compound, space group, system, method, remark, result
SnCdO2, No. 25, at 8 GPa, r2SCAN+D3(BJ), doubtful, m_h* (harmonic average over directions) 0.395 m0
p-chloranil (C6Cl4O2), -, +0.75% biaxial strain in the (001) plane, GAM, -, m_h* (harmonic average over directions) 2.948 m0
NiPt2Zr3Ge3, No. 156, "+1% biaxial strain in the (11-20) plane, other dimensions held", DFT-PBEsol, -, m_h* (harmonic average over directions) 0.515 m0; energy relative to the unstrained structure 3.991 meV per atom; mean biaxial stress (tension positive) 3.404 GPa
HgPb2S2Cl2, No. 12, +2% biaxial strain in the (001) plane, DFT-r2SCAN, -, m_h* (harmonic average over directions) 1.971 m0; energy relative to the unstrained structure 4.259 meV per atom; mean biaxial stress (tension positive) 1.198 GPa
BiTiBaNaO6, No. 216, +0.5% biaxial strain in the (001) plane, DFT-HSE06, doubtful, m_h* (harmonic average over directions) 1.274 m0
Nb2Mg2SrO8, No. 160, -, DFT-PBEsol, -, m_h* (harmonic average over directions) 2.105 m0
Na2ZnSnS4, I-42m, -, DFT-r2SCAN, -, m_h* (harmonic average over directions) 1.587 m0; median optical transition energy 6.545 eV
C6FI2N3O6, No. 5, at 1 GPa, r2SCAN+D3(BJ), doubtful, m_h* (harmonic average over directions) 4.573 m0
ZnMg2Ge2O7, No. 113, -, DFT-r2SCAN, doubtful, m_h* (harmonic average over directions) 2.743 m0
Pd2BaS4, No. 11, "+1.6% biaxial strain in the (001) plane, other dimensions held", DFT-PBEsol, -, m_h* (harmonic average over directions) 1.219 m0; energy relative to the unstrained structure 4.127 meV per atom; mean biaxial stress (tension positive) 1.980 GPa
CaAg2S2, I41/amd, -, HLE17, -, m_h* (harmonic average over directions) 1.541 m0
Ca3GeO5, No. 215, on the lattice of Sr3GeO5, AM05, doubtful, m_h* (harmonic average over directions) 2.432 m0
Sn2H2Cl4, No. 14, -, GLLB-SC, -, m_h* (harmonic average over directions) 1.995 m0
W2ZnLa2Sr2O12, No. 148, -, OFR2, doubtful, m_h* (harmonic average over directions) 1.703 m0
MnC18N5H16O4, No. 2, +1.5% uniaxial strain along [001], LDA+U, doubtful, m_h* (harmonic average over directions) 2.125 m0
Pb2HFBr2, No. 115, -, DFT-r2SCAN, -, m_h* (harmonic average over directions) 0.559 m0
CsCNS, No. 57, -, DFT (LDA), doubtful, m_h* (harmonic average over directions) 1.998 m0
AlInPAs, No. 25, at 3 GPa, GLLB-SC, -, m_h* (harmonic average over directions) 0.258 m0
Pb2Y2ZnW2O12, R-3, -, DFT-r2SCAN, -, m_h* (harmonic average over directions) 0.994 m0
HgPbBaO2Cl2, No. 8, -, DFT-r2SCAN, doubtful: two programs disagree under PBEsol, m_h* (harmonic average over directions) 2.294 m0
ScAlTe3, Cmc21, -, rev-vdW-DF2, -, m_h* (harmonic average over directions) 0.301 m0
Zn3Cd3S2Se4, No. 156, -, DFT-PBEsol, -, m_h* (harmonic average over directions) 0.332 m0; Hill-averaged shear modulus G_H 20.45 GPa; E_Hill 55.13 GPa; elastic modulus C11 87.67 GPa; elastic modulus C12 47.51 GPa
C18H12P4, No. 2, -, rVV10, -, m_h* (harmonic average over directions) 1.431 m0
PbTlI3, No. 63, -, LAK, doubtful, m_h* (harmonic average over directions) 0.814 m0